Computed values

With r²SCAN+rVV10, we obtain for K2U2TiSe6 (C2/m) a U-site μ_spin magnitude (incl. SOC) of 2.12 μ_B, a Ti-site μ_spin magnitude (incl. SOC) of 1.08 μ_B and a net spin moment with SOC of 5.78 μB per formula unit.
Calculations on CdTe (Pnma) with r²SCAN + spin-orbit coupling yield a valence-band spin splitting of 0.00 meV, a spin-splitting coefficient αVB of 0.00 eV Å, a conduction-band spin splitting of 0.00 meV and a CB spin-splitting coefficient α of 0.00 eV Å.